Simulation summary

Task: estimate the r2SCAN+rVV10 result for Dy$_{5}$SnSe$_{4}$ (I4/m, #87).
Answer: bulk modulus 82 GPa

Q: What does G0W0 with spin-orbit coupling give for CsLiZnSe$_{2}$ (I-4m2, #119)?
A: The calculated band gap is 3.52 eV.

Q: What does HSE06 give for FeSb4 (C2/m)?
A: The calculated band gap is 0.00 eV.

Q: What does isotropic Eliashberg theory in r2SCAN give for Hf3ZrN4 (P63/mmc)?
A: The superconducting temperature by isotropic Eliashberg theory in r2SCAN is 4.1 K.

Task: estimate the r2SCAN result for Mg$_{3}$In (R-3m, #166).
Answer: shear modulus 20 GPa and Young's modulus 53 GPa

Task: estimate the HSE06+D3 result for AuAsS (P2$_{1}$, #4) (spin-unpolarized).
Answer: calculated band gap 0.90 eV

Q: What does r2SCAN give for Er$_{3}$Fe$_{5}$O$_{12}$ (Ia-3d, #230)?
A: The volume is 11.6 Å³/atom.

Task: estimate the r2SCAN result for Hf2MoAl3 (Cmcm).
Answer: net magnetic moment 0.00 μB/atom

Q: What does Boltzmann equation in r2SCAN give for Ca3Al3TaSi2O14 (P321)?
A: The share of the lattice thermal conductivity that is tunnelling between modes at 300 K by the Boltzmann equation in r2SCAN is 41.41 %, the ratio of the best direction's lattice thermal conductivity to the worst's at 300 K by the Boltzmann equation in r2SCAN is 1.20, the lattice thermal conductivity in r2SCAN at 300 K in the worst direction is 1.61 W/(m K), the mean width of the phonons, as a share of their frequency, at 300 K by the Boltzmann equation in r2SCAN is 3.86 % and the mean lattice thermal conductivity at 300 K by the Boltzmann equation in r2SCAN is 1.71 W/(m K).

Task: estimate the r2SCAN result for Pd$_{7}$Te (Fm-3m, #225).
Answer: ratio of the second-greatest to the greatest of the three principal plasma energies 1, share of sunlight that a flat surface absorbs 34 %, transmittance of daylight through a film 10 nm thick 20 %, plasmonic quality −ε1/ε2 at 633 nm 0.42, reflectance at 633 nm 66 % and contrast of the reflectance between polarisations at 633 nm 0 points

Q: What does r2SCAN give for Y$_{4}$CuI$_{5}$ (C2/m, #12)?
A: The free path beyond which half of the heat is carried at 300 K by the Boltzmann equation in r2SCAN is 11.5 nm and the share of the heat-carrying phonons' scattering that is by four-phonon collisions at 300 K by the Boltzmann equation in r2SCAN is 7.9 %.

Q: What does r2SCAN give for CuGaGeTe$_{4}$ (I-4, #82)?
A: The bulk modulus is 36 GPa.

Task: estimate the Boltzmann equation in r2SCAN+rVV10 result for SiTe (R3m, #160) (temperature: 300).
Answer: mean width of the phonons, as a share of their frequency, at 300 K by the Boltzmann equation in r2SCAN 2.09 % and share of the lattice thermal conductivity that is tunnelling between modes at 300 K by the Boltzmann equation in r2SCAN 1.66 %

Q: What does r2SCAN give for MgSiO3 (Pm-3m)?
A: The density-of-states mass of the electrons is 0.46 mₑ, the density-of-states mass of the holes is 5.96 mₑ, the electrons' least distance to the next band, among the states near their edge is 2.63 eV, the electron mass in the lightest direction is 0.47 mₑ, the electron mass in the heaviest direction is 0.47 mₑ and the distance from the electrons' edge to the other spin's is 0.00 eV.

Q: What does strained cells' levels (r2SCAN, without spin-orbit coupling) give for GaAlSb$_{2}$ (R3m, #160)?
A: The electrons' deformation potential is 5.2 eV.

Q: What does Boltzmann equation in r2SCAN give for Cs$_{2}$Li$_{3}$GaO$_{4}$ (Ibam, #72)?
A: The share of the lattice thermal conductivity that is tunnelling between modes at 300 K by the Boltzmann equation in r2SCAN is 14.28 %, the ratio of the best direction's lattice thermal conductivity to the worst's at 300 K by the Boltzmann equation in r2SCAN is 5.33, the lattice thermal conductivity in r2SCAN at 300 K in the worst direction is 0.84 W/(m K), the mean width of the phonons, as a share of their frequency, at 300 K by the Boltzmann equation in r2SCAN is 3.48 % and the mean lattice thermal conductivity at 300 K by the Boltzmann equation in r2SCAN is 3.08 W/(m K).

Task: estimate the r2SCAN, intrinsic part, bands filled at 300 K result for Sr$_{7}$Bi$_{3}$O$_{2}$ (I4/mmm, #139).
Answer: spin Hall conductivity in r2SCAN with the spin along its own flow 65 ħ/e S/cm and spin Hall conductivity in r2SCAN -40 ħ/e S/cm

Task: estimate the r2SCAN+U with independent particles and HSE06's gap, at 589 nm result for CuMnO$_{2}$ (C2/m, #12) (gap: HSE06, wavelength: 589, thickness: 50).
Answer: refractive index at 589 nm, if that lies below the direct gap 2.63 and birefringence at 589 nm, if that lies below the direct gap 0.549

Task: estimate the HSE06 result for ilmenite-type CaSnO$_{3}$.
Answer: net magnetic moment 0.00 μB/atom

Q: What does r2SCAN give for PbSb2O6-type CaSb$_{2}$O$_{6}$ (P-31m, #162)?
A: The density is 5.23 g/cm³, the energy above competing phases is -78 meV/atom and the cohesive energy is 4.76 eV/atom.

Q: What does r2SCAN+rVV10 give for anhydrite (CaSO$_{4}$)?
A: The net magnetic moment is 0.00 μB/atom.

Q: What does r2SCAN give for the (001) surface plane of Pd$_{6}$Ag$_{3}$Ge (P2$_{1}$/m, #11)?
A: The surface energy is 1.32 J/m2.

Q: What does r2SCAN give for the (110) surface plane of YWN$_{2}$ (Pnma, #62)?
A: The work function is 3.43 eV.

Q: What does r2SCAN give for HfTi$_{5}$N$_{5}$ (C2/m, #12)?
A: The spread of the superconducting gap over the Fermi surface in r2SCAN is 68 %, the coherence length without defects is 105 nm, the London penetration depth without defects in r2SCAN is 66 nm, the product of λ and the phonons' mean square energy in r2SCAN is 881 meV² and the logarithmic mean energy of the phonons that couple in r2SCAN is 32.5 meV.